Mg2KCsSbAs [Imm2] was studied in HSE06 hybrid DFT, where its conduction-band effective mass equals 0.17 m_0.
CaCs2ICl3 [Immm] was studied in GGA-PBEsol, where its conduction-band effective mass equals 0.42 m_0.
Within DFT-LDA, Te2Se [P63mc] is found to have a conduction-band effective mass of 0.08 m_0.
Within MVS, AgLi2AsSeS3 [Cm] (remark: doubtful) is found to have a conduction-band effective mass of 0.64 m_0.
Within AK13, In2AlGaSe3Te [Pm] (remark: doubtful) is found to have a conduction-band effective mass of 0.33 m_0.
Within HISS, a two-dimensional (2D) nanosheet of NaH3O2 [Pbca] (N = 2 layers) is found to have a conduction-band effective mass of 0.81 m_0.
Sc5Y2N7 [C2/m] was studied in HISS+SOC (remark: doubtful), where its conduction-band effective mass equals 0.28 m_0.
Within r2SCAN meta-GGA, InNaFr2F6 [Fm-3m] is found to have a conduction-band effective mass of 0.47 m_0.
Bi2Sb4SeTe8 [Cm] was studied in r2SCAN+D3(BJ) (remark: doubtful), where its conduction-band effective mass equals 0.15 m_0.
Within rVV10, a two-dimensional (2D) nanosheet of Sb2S2Te [R3m] (layer count 1) is found to have a conduction-band effective mass of 0.13 m_0.
Within TPSS, Ra2TeH2 [I4/mmm] is found to have a conduction-band effective mass of 0.37 m_0.
AgCuLu2Ba2S6 [Amm2] was studied in PBEsol+U, where its conduction-band effective mass equals 0.57 m_0.
SnPbSTe [Cm] was studied in DFT-LDA, where its conduction-band effective mass equals 0.32 m_0.
Within r2SCAN meta-GGA, AlSiO3 [P-31m] is found to have a conduction-band effective mass of 1.13 m_0.
ZnBeS2 [Cm] was studied in HSE06 hybrid DFT, where its conduction-band effective mass equals 0.39 m_0.
Within GGA-PBEsol, TiSnSrBaO6 [F-43m] (remark: doubtful) is found to have a conduction-band effective mass of 3.01 m_0.